Calculated properties

| formula | space group | case | theory | remark | highest power factor over relaxation time (300 K) [×10¹⁰ W/(m K² s)] | highest power factor over relaxation time (600 K) [×10¹⁰ W/(m K² s)] | highest power factor over relaxation time (900 K) [×10¹⁰ W/(m K² s)] |
|---|---|---|---|---|---|---|---|
| Ag4Bi3InS8 | R-3m | electrons | r²SCAN with spin–orbit coupling | The undoped crystal's own electrons and holes change the coefficient by 10 μV/K or more up to 10²⁰ per cm³ at 300 K, up to 10²⁰ at 600 K and up to 10²⁰ at 900 K, and the second set's often at heavier doping and lower temperature too. Those values, of which some even have their sign reversed, hang on the overlap, and on giving electrons and holes the same relaxation time. r2SCAN can close a real gap. HSE06 gives these bands a gap of 0.06 eV | 0.99 | 2.9 | 5.7 |